DFT results

amorphous InGaZnO4, Zn atom (bonded to 4 O; 2.43 Å from the defect) at interstitial H (charge -1; as a hydroxyl; nearest metals Zn at 2.4 Å, Ga at 2.6 Å, In at 2.6 Å, In at 2.9 Å and Zn at 3.2 Å) by r2SCAN (remark: such values missed their lab check; a learned potential made the glass; it may ionize in a larger cell; metals trap two of the electrons, and in HSE06 such forms are almost never as stable as charge +1; includes a lasting rearrangement of the glass) => C_Q(⁶⁷Zn) -22.6 MHz, quadrupolar asymmetry parameter ηQ 0.41
amorphous Si3N4 with 4.3 NH2 and 4.3 NH per nm², tricarbonyl(cycloheptatriene)molybdenum adsorbed on a full inhibitor layer of acetylacetone (enol) (bound by Hacac + NH2* → C5H7O2* + NH3; 3.4 per nm²), 1.16 nm² cell by r²SCAN+rVV10 (remark: not checked against measurements; one patch of a glass that a learned potential made; the slab has a lower form) => molecular ΔE_ads (negative for binding) -0.65 eV
pristine ruthenium (0001) substrate, C atom (bonded to H, O and C, and to Ru of the surface) of intact adsorbed benzaldehyde, areal coverage of 0.99 per square nanometer by PBEsol ΔSCF on r²SCAN+rVV10 geometries (remark: not checked against measurements) => core-level C 1s binding-energy shift (relative to C bonded to H, O and C in gaseous benzaldehyde, after adding the adsorbate-free surface's work function) -2.65 eV
NaCl-type AlN with 12.5% Ca and 12.5% Ge substitution on the cation sublattice, no applied stress, one SQS realization with cell contents Al36Ca6Ge6N48 by r²SCAN+rVV10 => effective coordination number around N 5.5, average bond length of N 2.058 Å
gas-phase reaction Hf(SiMe3)(OMe)3 → Hf(OMe)3 + SiMe3 by CCSD(T)//PBE0-D3(BJ) (remark: not checked against measurements) => bond dissociation enthalpy (BDE) at 298 K 266.8 kJ/mol
subsurface P interstitial in Al3Sc(111) (Al/Sc termination), P areal density 1.1 nm⁻², energetically preferred site in the top 2.15 Å of the solid by r²SCAN+rVV10 on rescaled rev-vdW-DF2 geometries (remark: the same calculation in rev-vdW-DF2 missed its lab check on pure metals; a host atom moved far off its site; metastable, as a structure with a displaced host atom lies over 1 eV lower) => absorption energy of P relative to PH3(g) − 3/2 H2(g) (negative = exothermic) 0.26 eV, ΔE relative to on-surface P 1.74 eV
gas-phase reaction ScCl3(NH2Me) → ScCl3 + MeNH2 by a collision-limit estimate on CCSD(T)//PBE0-D3(BJ) (remark: not checked against measurements) => maximum possible log10 k∞ at 200 °C, k∞ in s⁻¹ -1.8, maximum possible log10 k∞ at 300 °C, k∞ in s⁻¹ 1.6, maximum possible log10 k∞ at 400 °C, k∞ in s⁻¹ 4.0
reaction Al(EtCp)(CH3)* → Al(CH3)* + (EtCp)* on Al/Ir-terminated IrAl(110) by rev-vdW-DF2 (remark: this method missed its lab check) => transition-state energy relative to the adsorbed reactant 0.31 eV